Crystal & System & Functional & Remark & Result \\
\hline
tetragonal rutile SnO2 & N on the O site, +2% (001) epitaxial strain, dopant fraction 1/16 & GGA-PBEsol & - & total spin moment per cell 1 Bohr magnetons \\
hexagonal Na3Sb & neutral Sb vacancy, supercell size: 24 atoms & GGA-PBE & doubtful: the moment doesn't fit the electron count, so bands are partly filled on this k-mesh & total spin moment per cell 0.504 Bohr magnetons; largest atomic spin magnetic moment 0.006 Bohr magnetons \\